Simulation summary

Within r2SCAN meta-GGA, ruthenium interstitial in amorphous La2O3 (charge +2, Fermi level at mid-gap, mean over cells' lowest sites) (remark: not checked against measurements; a learned potential made the glass; the glass settled further in some cells) is found to have a solution energy referenced to bulk Ru of 1.04 eV and an insertion energy relative to an isolated Ru atom of -5.24 eV.

Within r2SCAN meta-GGA, oxygen impurity at the CSL Σ5 (210)[001] symmetric tilt boundary in fcc copper (one solute atom per 0.86 nm²) (remark: not checked against measurements) is found to have an E_seg^FS (interstitial site in bulk Cu → most stable site on either fracture surface, negative = bound) of -2.12 eV.

Within scalar-relativistic r²SCAN, an isolated Ca⁰–Cd⁰ atom pair (lowest electronic state found, relative to the separate atoms) (remark: not checked against measurements) is found to have a potential energy of interaction with the atoms 0.6 Å apart of 980.5 eV, a potential energy of interaction with the atoms 0.7 Å apart of 567.1 eV, a potential energy of interaction with the atoms 0.8 Å apart of 338.9 eV, a potential energy of interaction with the atoms 0.9 Å apart of 212.5 eV, a potential energy of interaction with the atoms 1 Å apart of 138.8 eV and a potential energy of interaction with the atoms 1.1 Å apart of 93.12 eV.

Within LAK on r²SCAN geometries, an In atom (neighbours O at 2.12, 2.13, 2.14, 2.15, 2.27 and 2.32 Å; nearest metal Ga at 3.18 Å; 4.86 Å from the defect) at an O vacancy (charge +1; the missing O was bonded to 2 In and 1 Zn; nearest metals Zn at 1.9 Å, In at 2.0 Å, In at 2.0 Å, Ga at 3.3 Å and Zn at 3.6 Å) in a-InGaZnO4 (cooling rate 3 K/ps) (remark: a learned potential made the glass; this form is never the stable one in HSE06) is found to have a local s spin magnetization inside the PAW sphere of 0.004 electrons, a spin-up minus spin-down p occupancy of the atom's PAW sphere of 0.003 electrons and a d-projected spin population within the atomic PAW sphere of 0.002 electrons.

the reaction CH3CH2CH2CH2* → CH3CH2CH2CH* + H* on Si-terminated C49-TiSi2(021) (axes a < c < b) was studied in harmonic transition-state theory on rev-vdW-DF2 (remark: this method missed its lab check on barriers), where its log10 of the forward rate constant in s⁻¹ at 200 °C equals 4.7, its log10 of the forward rate constant in s⁻¹ at 300 °C equals 6.2, its log10 of the forward rate constant in s⁻¹ at 400 °C equals 7.3 and its base-10 logarithm of the per-site reverse rate constant in s⁻¹ at 300 °C and unit coverages equals 9.1.

A nickel dopant on a gallium site (Ni_{Ga}) in zinc-blende gallium(III) arsenide [F-43m] (net spin 2 μB at charge -1 and 1 μB at charge -2) was studied in r2SCAN meta-GGA (remark: one charge would lose its carrier to a band), where its mass-weighted displacement ΔQ between charge states -1 and -2 equals 2.30 amu^½ Å and its maximum displacement of any atom between the q = -1 and q = -2 geometries equals 0.11 Å.

dissociative electron capture by gaseous CF3CH2 to form the CF3⁻ anion and neutral CH2 (parent molecule: 2,2,2-trifluoroethyl radical) was studied in r²SCAN-D4//ωB97X-D3(BJ) (remark: not checked against measurements), where its reaction threshold energy from thermochemistry at 0 K equals 2.86 eV.

Within r2SCAN meta-GGA, a Ga atom (bonded to 4 O; 3.91 Å from the defect) at interstitial H (charge -1; as H on metal; nearest metals Zn at 1.7 Å, Zn at 1.8 Å, Zn at 1.9 Å, In at 3.3 Å and In at 3.3 Å) in amorphous indium gallium zinc oxide with an atomic ratio of In:Ga:Zn = 5:1:3 (remark: such values missed their lab check; a learned potential made the glass; usually not the lowest form at this charge) is found to have a C_Q (e²qQ/h) of ⁷¹Ga of 11.4 MHz and an asymmetry parameter η of the electric field gradient tensor of 0.84.